Computed values

- Ag$_{3}$CuNb$_{8}$ in No. 107: DFT-LDA (remark: doubtful: it includes the strain energy of another functional's geometry) energy relative to the composition-weighted average of Nb$_{2}$Cu and Nb$_{2}$Ag in their P4/nmm forms 11.73 meV per atom